Calculated properties

formula	space group	theory	energy relative to the composition-weighted average of CaBi₂O₄ and CaBi₂S₄ in their C2/m forms [meV atom⁻¹]
CaBi₂S₃O	Cm	DFT-LDA	51.69